* cubic boron nitride, substitutional manganese on the boron site (Mn$_{\mathrm{B}}$), charge +1, spin 1/2, about D2d symmetry, nucleus: N with 3 B at 1.55 to 1.57 Å and 1 Mn at 1.75 Å, 1.75 Å from the atom with the most spin, mean of 4 alike: DD-PBE0 on HSE06 geometries isotropic hyperfine parameter A$_{iso}$ of ¹⁴N -4.44 MHz, ¹⁴N anisotropic hyperfine constant b (A∥ = a + 2b) -1.64 MHz, spin-up minus spin-down electron count in the atom's Voronoi cell -0.018 electrons
* the reaction Ru(acac)2(CO)2* + O* → Ru(CH3C(O)CHC(CH2)O)(acac)(CO)2* + OH* on Ru(0001) precovered with 5.0 O per nm², 1.59 nm² cell, acac: acetylacetonate: harmonic transition-state theory on RPBE//rev-vdW-DF2 (remark: may be too fast, as any rise to the separated fragments isn't counted) log10 of the forward rate constant in s⁻¹ at 200 °C, per site at unit coverages 5.4, log10 of the forward rate constant in s⁻¹ at 300 °C, per site at unit coverages 6.7, log10 of the forward rate constant in s⁻¹ at 400 °C, per site at unit coverages 7.7
* amorphous 5:1:6 indium-gallium-zinc oxide, In atom (with a share of the trapped electrons; neighbours O at 2.11, 2.14, 2.20 and 2.38 Å; nearest metal Ga at 2.75 Å; 5.27 Å from the defect) at interstitial H (charge -1; as a hydroxyl; nearest metals Zn at 2.4 Å, Zn at 2.4 Å, Zn at 2.4 Å, Ga at 2.6 Å and In at 2.7 Å): r²SCAN (remark: a learned potential made the glass; it may ionize in a larger cell; metals trap two of the electrons, and in HSE06 such forms are almost never as stable as charge +1; includes a lasting rearrangement of the glass) increase in s-electron count within the atomic sphere relative to the same atom without the defect 0.10
* cubic Y2O3 [Ia-3], Al on Y's site next to interstitial H, charge +2, spin 1/2, on the Y site with 6 O at a mean 2.28 Å, about C1 symmetry, nucleus: O with 1 Al at 1.82 Å and 3 Y at 2.37 to 2.60 Å, 2.83 Å from the atom with the most spin: DD-PBE0 on HSE06 geometries isotropic hyperfine interaction with the oxygen-17 nucleus -7.42 MHz, ¹⁷O anisotropic HFCC A$_{aniso}$ (A∥ = A$_{iso}$ + 2A_aniso) -8.44 MHz, electric quadrupole interaction constant eQV_zz/h of O-17 -2.48 MHz, spin-up minus spin-down electron count in the atom's Voronoi cell 0.047 electrons
* GB diffusion of Si in fcc Rh, Σ9 (114)[1-10] symmetric tilt boundary: GGA-PBEsol (remark: the same calculation in r2SCAN missed its lab check) diffusion activation energy along [1-10], including any defect formation 2.33 eV, diffusion activation energy along [22-1], including any defect formation 2.47 eV, activation energy in the easiest direction minus the bulk value -0.91 eV, Q$_{gb}$ − Q$_{v}$ + E$_{seg}$ (minimum over directions, E$_{seg}$ < 0 for segregation) -1.33 eV
* clean monoclinic HfO$_{2}$(-111) surface, band of the skeletal bend at N bonded to two C and Hf (mixed with the Hf-N stretch of N bonded to two C and Hf; rock of CH3 bonded to N; the higher in wavenumber of 2 such; one mode per cell) at the reacting site after the step SiMe2(NMe2)2 → SiMe2(NMe2)* + NMe2*, 1.3 nm² supercell: rev-vdW-DF2 (remark: not checked against measurements; the product may have lower forms) IR intensity per cell with the field normal to the surface 12 km/mol
* bare TiN(100), surface Ti atom (bonded to H and 5 N; 0.1 Å below the adsorbate-free surface's top heavy atom) beside intact adsorbed AlHMe2, coverage 0.86 per nm²: r2SCAN on r2SCAN+rVV10 geometries ground-state Bader charge of Ti 1.80 e, QTAIM charge of Ti in the presence of the core hole, including the hole's charge 1.43 e
* beta-Ga$_{2}$O$_{3}$(010) bearing 2.9 terminal F/nm² and 8.7 bridging F/nm² after fluorination, etch step HCl(g) → Cl (on 1 Ga) + H (on 1 O) (HCl splitting its H-Cl bond, starting over Ga and O), 1.37 nm² supercell: transition-state theory on RPBE//r2SCAN+rVV10 (remark: not checked against measurements; the surface is metastable, as it has a lower form) log10 of the elementary-step rate per free surface site in s⁻¹ from the gas at p = 1 Torr and T = 25 °C -6.2, log10 of the elementary-step rate per free surface site in s⁻¹ from the gas at p = 1 Torr and T = 250 °C -2.6, log10 of the elementary-step rate per free surface site in s⁻¹ from the gas at p = 1 Torr and T = 600 °C -0.5
* HfO$_{2}$ (polar orthorhombic Pca2₁) doped with Y on 6.25% of the cation sublattice and charge-balanced by vacancies on 1.56% of O sites, ε = 0% (biaxial), (001) film, Hf$_{30}$Y$_{2}$O$_{63}$ SQS supercell, uniform P reversal along the tetragonal-mediated path: r2SCAN+rVV10 (remark: not checked against measurements; the tetragonal structure is no minimum here, so the path may pass by others) energy barrier for polarization reversal 70.6 meV per formula unit, energy offset of the reversed-polarization state from the starting state, without dopant migration 18.0 meV per formula unit, spontaneous polarization P$_{s}$ (half the switched charge along c) 49.0 μC cm⁻²
* hydrogen interstitial (H_i) in amorphous In-Si oxide with In:Si = 5:1, averaged over sites: HSE06 + transition-state theory with r2SCAN prefactors (remark: a learned potential made the glass; not checked against measurements) log₁₀ Γ (Γ in s⁻¹), minimum-barrier O-to-O proton hop, charge +1, T = 100 °C 4.7, log₁₀ Γ (Γ in s⁻¹), minimum-barrier O-to-O proton hop, charge +1, T = 250 °C 7.1, log₁₀ Γ (Γ in s⁻¹), minimum-barrier O-to-O proton hop, charge +1, T = 400 °C 8.5
* gas-phase reaction Cr(Me-amd)3 + H2O → Cr(OH)(Me-amd)2 + HMe-amd, Me-amd: N,N'-dimethylacetamidinato: ωB97M-V//PBE0-D3(BJ) (remark: not checked against measurements) G(products) − G(reactants) at 500 K and 1 bar 50 kJ mol⁻¹, G(products) − G(reactants) at 700 K and 1 bar 39 kJ mol⁻¹
* hydrogen interstitial (H_i) in amorphous Sn-Zn oxide with Sn:Zn = 1:2, 154-atom model no. 1: DD-PBE0 (remark: a learned potential made the glass; not checked against measurements) level depth E$_{C}$ − ε(+1/-1) with each charge at its own most stable site (charge -1 limited to the hydride form) -0.42 eV, (+1/-1) charge transition level below the conduction band minimum, between the most stable site of each charge state -0.08 eV
* carbon on the oxygen site with added hydrogen near the interface of a-HfO$_{2}$ on a-In$_{3}$GaZn$_{2}$O$_{8}$, in the amorphous In$_{3}$GaZn$_{2}$O$_{8}$, 0.5 Å away from interface 1: TASK (remark: one site in one model; a metastable level in HSE06; the glass itself may hold the carrier; the passivant doesn't stay bonded at the defect; includes a wider rearrangement of the stack; the same calculation in HSE06 missed its lab check) +5/+4 trap level above the valence band edge of amorphous In$_{3}$GaZn$_{2}$O$_{8}$ 1.98 eV, +4/+3 trap level above the valence band edge of amorphous In$_{3}$GaZn$_{2}$O$_{8}$ 0.79 eV
* Si(100)-(2×1), with one Cl on each dimer atom, etch step Cl(g) → Cl (on its neighbour Si), with none of the surface's bonds parted (the first reaction of Cl• near the Si-Si back bond of (*O)(*Si)(*SiCl)SiCl; O inserted in one of its back bonds), 1.18 nm² cell: RPBE//r2SCAN+rVV10 (remark: not checked against measurements; a structure isn't fully relaxed; its electronic state is in doubt; without the halogen atom's spin-orbit coupling) energy of reaction, separated reactants to product -0.85 eV
* reaction AlH2(EtCp)* → AlH(EtCp)* + H* on Al-terminated Ni2Al3(10-11): RPBE//rev-vdW-DF2 (remark: an adsorbate's ring lies on the surface, and has nearly left its metal; the top lies below the separated reactants or products) barrier height from the adsorbed reactant to the transition state -0.45 eV
* a-In-Ga-O (cation ratio In:Ga = 2:1), Ga atom (neighbours O at 1.82, 1.82, 1.85 and 1.95 Å; nearest metal In at 3.04 Å; 3.04 Å from the defect) at interstitial H (charge +1; as a hydroxyl; nearest metals In at 2.5 Å, In at 2.5 Å, In at 2.6 Å, In at 2.9 Å and Ga at 3.0 Å): LAK ΔSCF on r2SCAN geometries (remark: not checked against measurements; a learned potential made the glass; without the cell's charged background, about 0.2 eV higher per unit of positive charge) Ga 2p core-level shift (CLS) from the mean Ga binding energy in the pristine film -0.32 eV
* Zn_6/RuO$_{2}$(110) (clean surface), not reacted with the substrate: GGA-PBEsol (remark: the same calculation in r2SCAN+rVV10 missed its lab check; the slab's magnetism may be an artefact) energy of the non-flat (heaped or upright) geometry referenced to the flat-lying geometry 0.44 eV
* Si–O bond cleavage of Si(CH$_{2}$Cl)(CH$_{3}$)$_{2}$–OSiH$_{3}$ by H$_{3}$PO$_{4}$ in aqueous solution (cluster model of a silylated oxide or low-k dielectric film), extra explicit H2O: 3, etchant: 1 mol/L, pathway: direct, no adduct: ωB97M-V/SMD//B3LYP-D4 (remark: this method missed its lab check) Gibbs free energy of the reactant complex relative to the separated reactants at 25 °C 31.4 kJ mol⁻¹, ΔG‡ relative to separated reactants (Si-O forming, Si-O breaking, 3 H transfers, 25 °C) 103.0 kJ mol⁻¹, ΔG of the product complex vs. separated reactants (25 °C) 20.2 kJ mol⁻¹
* a-Ga-Zn-O (cation ratio Ga:Zn = 1:2), O atom (bonded to 2 Ga and 1 Zn; 3.02 Å from the defect) at interstitial H (charge -1; as H on metal; nearest metals Ga at 1.6 Å, Zn at 1.7 Å, Zn at 2.8 Å, Ga at 3.1 Å and Zn at 3.4 Å): r²SCAN (remark: such values missed their lab check; a learned potential made the glass; usually not the lowest form at this charge; includes a lasting rearrangement of the glass) ¹⁷O quadrupolar coupling constant C_Q 5.19 MHz, electric field gradient asymmetry parameter 0.56
* ruthenium monoaluminide [Pm-3m, #221], vacancy-assisted tantalum migration, Ta_Ru + V_Ru start, lowest-energy pair with Ta on the Al site, rich limits from the elemental phases or spontaneous vacancy formation, competing phases ignored: optB86b-vdW on r2SCAN geometries (remark: the same calculation in r2SCAN missed its lab check; an upper bound; diffusion in real samples may be far faster) activation energy for diffusion including vacancy formation in the ruthenium-rich limit 3.70 eV, activation energy for diffusion including vacancy formation in the aluminum-rich limit 2.44 eV
* alpha-quartz germanium oxide, gold in an interstitial position (Au$_{\mathrm{i}}$): r²SCAN (remark: the spin is unsure; a lower state may be missing) unpaired-electron count n$_{unp}$ at a net charge of +3 0.0, unpaired-electron count n$_{unp}$ at a net charge of +2 1, unpaired-electron count n$_{unp}$ at a net charge of +1 0.0, unpaired-electron count n$_{unp}$ at a net charge of -1 0.0, Au site-projected magnetic moment inside the PAW augmentation sphere, defect charge +2 0.54 Bohr magnetons
* AlN:S (P63mc, [S] = 1.3×10²¹ cm⁻³, 2.78% of N sites), neutral dopant superlattice, lattice fixed at the undoped r2SCAN value, C$_{s}$ site, without SOC: HSE06 on r2SCAN geometries (remark: not checked against measurements) S character at the bottom of the conduction band 1.2 %, minority-spin CBM minus majority-spin CBM -0.131 eV
* gaseous Dy2(C7H11O4)6 (C7H11O4 has SMILES CCOC(=O)C=C([O-])OCC), from the crystal with space group P-1, 2 formula units per primitive cell: rev-vdW-DF2 (remark: a free molecule wasn't fully relaxed) dipole moment 0.00 D, mean r(Dy–O) 2.379 Å, mean d(Dy···Dy), bridged 3.931 Å
* initially bare cubic TaN(100), after adsorbing 10.4 H per nm², 0.77 nm² cell: r2SCAN+rVV10 (remark: a rebuilt layer, which a real surface needn't reach; the slab may be too thin; the starting surface has a lower form) Bader charge state (average net charge) of newly added H attached to 2 Ta -0.54 e, mean length of the H-Ta bonds formed by added H with Ta coordination number 2 1.924 Å
* α-cristobalite SiO2(101) with 4.9 single silanols per nm², band of the O-H stretch of hydrogen-bonded OH bonded to Si (one mode per cell) at the reacting site before the step Y-O-H* + HfCl4 → Y-O-HfCl3* + HCl (earlier: YCp3 binds at O-H and loses Cp as CpH, then H2O replaces the grafted group's Cp with OH, releasing CpH (twice)), 1.6 nm² cell: r2SCAN+rVV10 (remark: such values missed their lab check in r2SCAN+rVV10; one OH had gained or lost an atom beforehand, which the equation doesn't show; noisy force constants; rough for a hydrogen-bonded group) band position with Morse anharmonic correction 3466 cm^-1
* Ir/W(110), single adatom at a close-packed step: transition-state theory on r2SCAN+rVV10 (remark: this method missed its lab check on barriers; the slab's magnetism may be an artefact) terrace hopping rate per path at 25 °C 8.5e-06 s⁻¹, terrace hopping rate per path at 100 °C 0.023 s⁻¹, terrace hopping rate per path at 250 °C 180 s⁻¹
* alpha-aluminium oxide [R-3c, #167], substitutional fluorine on the oxygen site paired with substitutional fluorine on the oxygen site (F$_{\mathrm{O}}$–F$_{\mathrm{O}}$), charge state +1, total spin 1/2, approximate point group C2: PBEsol on HSE06 geometries (remark: this charge is never the stable one) integrated spin density summed over all Al sites 0.49 electrons, integrated spin density summed over all F sites 0.24 electrons, integrated spin density summed over all O sites 0.27 electrons
* gallium(III) nitride, substitutional silicon on the gallium site paired with substitutional cadmium on the gallium site (Si$_{\mathrm{Ga}}$–Cd$_{\mathrm{Ga}}$), q = 0, point group C1: RPBE at r2SCAN's lattice (remark: the defect has a further local mode, which wasn't calculated) mean Si–N distance (defect Si to 4 N neighbours) 1.772 Å
* cadmium(II) sulfide [P6$_{3}$mc, #186], B4 structure, tensile axis ∥ [2-1-10], uniaxial stress state: r²SCAN (remark: this method missed its lab check) theoretical tensile strength, taken at the first true-stress peak 6.08 GPa, ideal strength to Young's modulus ratio 0.125
* hexagonal lanthanum(III) oxide, substitutional manganese on the lanthanum site (Mn$_{\mathrm{La}}$), charge +1, spin 3/2, about Cs symmetry, nucleus: La with 7 O at 2.35 to 2.71 Å, 4.02 Å from the atom with the most spin, mean of 2 alike: r2SCAN on HSE06 geometries (remark: hardly checked against measurements for such a metal; this charge is never the stable one; the isotropic part lacks core polarization) A$_{iso}$(¹³⁹La) 8.03 MHz, axial component T of the ¹³⁹La A-tensor (A∥ = a$_{iso}$ + 2T) 0.86 MHz
* reaction Ir(MeCp)(chd)* → Ir(chd)* + (MeCp)* on Ir(100), chd: 1,3-cyclohexadiene: harmonic transition-state theory on rev-vdW-DF2 (remark: this method missed its lab check on barriers) log10(k$_{rev}$/s⁻¹) at 300 °C, per site at unit coverages -3.8, reactive sticking coefficient at 300 °C (log10) 0.0
* regular As-As bond with added H and OH near the interface of Al2O3 on As-terminated In0.5Ga0.5As(001), 1.2 Å beneath the top (001) surface of In$_{0.5}$Ga$_{0.5}$As, As-terminated, in contact with Al$_{2}$O$_{3}$, interface 1: HSE (remark: one site in one model; shallow levels aren't counted; a lower structure may be missing; includes a wider rearrangement of the stack) stable charge state q for E$_{F}$ anywhere in the In$_{0.5}$Ga$_{0.5}$As band gap 0.00 e